compound & system & method & remark & result \\
\hline
the reaction CHCCH* → CHC* + CH* on Si-terminated CoSi2(111) & - & harmonic transition-state theory on rev-vdW-DF2 & this method missed its lab check on barriers & log10 of the forward rate constant in s⁻¹ (200 °C) -0.8; log10 of the forward rate constant in s⁻¹ (300 °C) 1.6; log10 of the forward rate constant in s⁻¹ (400 °C) 3.3; log10 of the backward rate constant in s⁻¹ (300 °C, per site at unit coverages) 9.6 \\
hydrogen abstraction from H2O* by hfac* yielding OH* and Hhfac* on the (211) face of iridium & Hhfac: hexafluoroacetylacetone (enol), hfac: hexafluoroacetylacetonate & harmonic transition-state theory on RPBE//rev-vdW-DF2 & - & log10 of the forward rate constant in s⁻¹ (200 °C, per site at unit coverages) 4.1; log10 of the forward rate constant in s⁻¹ (300 °C, per site at unit coverages) 5.3; log10 of the forward rate constant in s⁻¹ (400 °C, per site at unit coverages) 6.1; log10 of the backward rate constant in s⁻¹ (300 °C, per site at unit coverages) 6.2 \\
elementary step Al(CH3)Cl* + * → Al(CH3)* + Cl* on Co(0001) & - & harmonic transition-state theory on optB88-vdW//rev-vdW-DF2 & the same calculation in rev-vdW-DF2 missed its lab check on barriers & log10 of the forward rate constant in s⁻¹ (200 °C) 11.9; log10 of the forward rate constant in s⁻¹ (300 °C) 12.0; log10 of the forward rate constant in s⁻¹ (400 °C) 12.0; log10 of the backward rate constant in s⁻¹ (300 °C, per site at unit coverages) 10.2 \\
reaction RuCp2* → Ru(cyclo[CCHCHCHCH])(Cp)* + H* on Ru(0001) precovered with 10.1 O per nm² & lateral cell area: 1.59 nm² & harmonic transition-state theory on rev-vdW-DF2 & this method missed its lab check on clean surfaces' barriers; includes a transfer of charge that depends on the cell, and is probably overstated; the barrier may be too low, as DFT didn't follow the whole path; may be too fast, as any rise to the separated fragments isn't counted & log10 of the forward rate constant in s⁻¹ (200 °C) 11.4; log10 of the forward rate constant in s⁻¹ (300 °C) 11.4; log10 of the forward rate constant in s⁻¹ (400 °C) 11.5 \\
the reaction cyclo[C(CH2CH3)(SiH2)CHCHCHCH]* → (EtCp)* + SiH2* on Si-terminated IrSi(011) (axes b < a < c) & - & harmonic transition-state theory on RPBE//rev-vdW-DF2 & - & log10 of the forward rate constant in s⁻¹ (200 °C) 2.4; log10 of the forward rate constant in s⁻¹ (300 °C) 4.4; log10 of the forward rate constant in s⁻¹ (400 °C) 5.7; log10 of the backward rate constant in s⁻¹ (300 °C, per site at unit coverages) 2.3 \\
SiCl3N(CH3)2* → N(CH3)2* + SiCl3* on Si-terminated NbSi2(10-12) & - & harmonic transition-state theory on RPBE//rev-vdW-DF2 & the reactant is unbound in this method, so this means little & log10 of the forward rate constant in s⁻¹ (200 °C) -4.6; log10 of the forward rate constant in s⁻¹ (300 °C) -1.6; log10 of the forward rate constant in s⁻¹ (400 °C) 0.4 \\
dissociation of adsorbed AlClF2 into adsorbed AlF2 and Cl on the Al/Ir-terminated IrAl(110) surface & - & harmonic transition-state theory on rev-vdW-DF2 & this method missed its lab check on barriers; an earlier saddle may be higher & log10 of the forward rate constant in s⁻¹ (200 °C) 8.9; log10 of the forward rate constant in s⁻¹ (300 °C) 9.6; log10 of the forward rate constant in s⁻¹ (400 °C) 10.1; log10 of the backward rate constant in s⁻¹ (300 °C, per site at unit coverages) 9.5; log10 of the reaction probability per collision from the gas (300 °C) 0.0 \\
elementary step CNH2* + * → CNH* + H* on Mo(110) & - & harmonic transition-state theory on rev-vdW-DF2 & this method missed its lab check on barriers & log10 of the forward rate constant in s⁻¹ (200 °C) 3.3; log10 of the forward rate constant in s⁻¹ (300 °C) 5.0; log10 of the forward rate constant in s⁻¹ (400 °C) 6.3; log10 of the backward rate constant in s⁻¹ (300 °C, per site at unit coverages) -2.0 \\
dissociation of adsorbed AlH3Cl into adsorbed AlH2Cl and H on the Al/Rh-terminated RhAl(110) surface & - & harmonic transition-state theory on optB88-vdW//rev-vdW-DF2 & the same calculation in rev-vdW-DF2 missed its lab check on barriers & log10 of the forward rate constant in s⁻¹ (200 °C) 12.6; log10 of the forward rate constant in s⁻¹ (300 °C) 12.7; log10 of the forward rate constant in s⁻¹ (400 °C) 12.8; log10 of the backward rate constant in s⁻¹ (300 °C, per site at unit coverages) 8.6 \\
elementary step CH3N* + * → CH2N* + H* on W(110) & - & harmonic transition-state theory on optB88-vdW//rev-vdW-DF2 & the same calculation in rev-vdW-DF2 missed its lab check on barriers & log10 of the forward rate constant in s⁻¹ (200 °C) 7.2; log10 of the forward rate constant in s⁻¹ (300 °C) 8.1; log10 of the forward rate constant in s⁻¹ (400 °C) 8.7; log10 of the backward rate constant in s⁻¹ (300 °C, per site at unit coverages) 6.6 \\
the reaction CHCHCHC* → CHCHC* + CH* on Si-terminated HfSi(210) (axes b < c < a) & - & harmonic transition-state theory on rev-vdW-DF2 & this method missed its lab check on barriers & log10 of the forward rate constant in s⁻¹ (200 °C) -0.2; log10 of the forward rate constant in s⁻¹ (300 °C) 2.1; log10 of the forward rate constant in s⁻¹ (400 °C) 3.7; log10 of the backward rate constant in s⁻¹ (300 °C, per site at unit coverages) 3.4 \\
cleavage of cyclo[CH(SiCl3)CHCHCHCH]* into C5H5* and SiCl3* on the Si-terminated (021) facet of C49-phase TiSi2 (cell edges a < c < b) & - & harmonic transition-state theory on rev-vdW-DF2 & this method missed its lab check on barriers; a much lower path may exist; DFT didn't follow the whole path & log10 of the forward rate constant in s⁻¹ (200 °C) -0.3; log10 of the forward rate constant in s⁻¹ (300 °C) 2.2; log10 of the forward rate constant in s⁻¹ (400 °C) 3.9; log10 of the backward rate constant in s⁻¹ (300 °C, per site at unit coverages) -0.9; log10 of the reaction probability per collision from the gas (300 °C) -6.9 \\
reaction Rh(EtCp)(chd)* + O* → Rh(chd)* + cyclo[C(CH2CH3)(O)CHCHCHCH]* on Rh(211) & chd: 1,3-cyclohexadiene & harmonic transition-state theory on r2SCAN+rVV10//rev-vdW-DF2 & the same calculation in rev-vdW-DF2 missed its lab check on barriers; a much lower path may exist; only an estimate, as no saddle converged; the slab's lower magnetic state isn't used & log10 of the forward rate constant in s⁻¹ (200 °C, per site at unit coverages) -15.7; log10 of the forward rate constant in s⁻¹ (300 °C, per site at unit coverages) -10.6; log10 of the forward rate constant in s⁻¹ (400 °C, per site at unit coverages) -7.0; log10 of the backward rate constant in s⁻¹ (300 °C, per site at unit coverages) -15.0 \\
Rh(CH2CCH2)(CO)2* → Rh(CO)2* + CH2CCH2* on Si-terminated RhSi(011) (MnP type, lattice parameters b < a < c) & - & harmonic transition-state theory on optB88-vdW//rev-vdW-DF2 & the same calculation in rev-vdW-DF2 missed its lab check on barriers & log10 of the forward rate constant in s⁻¹ (200 °C) 3.9; log10 of the forward rate constant in s⁻¹ (300 °C) 5.6; log10 of the forward rate constant in s⁻¹ (400 °C) 6.8; log10 of the backward rate constant in s⁻¹ (300 °C, per site at unit coverages) 4.6 \\
conversion of Ti(CH3CH(CH3)O)(NH) + H to Ti(NH) + CH3CH(CH3)OH (all species adsorbed) on the N/Ti termination of TiN(100) & - & harmonic transition-state theory on RPBE//rev-vdW-DF2 & the saddle is only one stage's, and another may be higher; DFT didn't follow the whole path & log10 of the forward rate constant in s⁻¹ (200 °C, per site at unit coverages) -7.4; log10 of the forward rate constant in s⁻¹ (300 °C, per site at unit coverages) -3.6; log10 of the forward rate constant in s⁻¹ (400 °C, per site at unit coverages) -1.0; log10 of the backward rate constant in s⁻¹ (300 °C, per site at unit coverages) 11.7 \\
elementary step Mo(NH3)Br* → Mo(NH2)Br* + H* on β-Mo2N(001) (Mo/N termination) & - & harmonic transition-state theory on rev-vdW-DF2 & this method missed its lab check on barriers & log10 of the forward rate constant in s⁻¹ (200 °C) 5.5; log10 of the forward rate constant in s⁻¹ (300 °C) 6.6; log10 of the forward rate constant in s⁻¹ (400 °C) 7.3 \\